First-principles data

1. Si, gallium–gold defect pair (GaSi–AuSi), charge -1, spin 1/2, about Cs symmetry, nucleus: Si with 3 Si at 2.32 to 2.37 Å and 1 Au at 2.39 Å, with the most spin, mean of 2 alike: r2SCAN on HSE06 geometries (remark: the isotropic part lacks core polarization) isotropic part of the ²⁹Si hyperfine tensor -105 MHz, anisotropic HF interaction constant b for ²⁹Si (defined by A∥ = a + 2b) -21.9 MHz
2. 4H-SiC, silicon-site vanadium adjacent to silicon-site germanium, 4H polytype, charge 0, spin 1/2, on the hexagonal site of Si and the quasi-cubic site of Si, about Cs symmetry, nucleus: Si with 4 C at 1.86 to 1.89 Å, 3.13 Å from the atom with the most spin, mean of 2 alike: HSE06 hybrid DFT (remark: the isotropic part lacks core polarization) isotropic part of the ²⁹Si hyperfine tensor -23.2 MHz, anisotropic HF interaction constant b for ²⁹Si (defined by A∥ = a + 2b) -1.62 MHz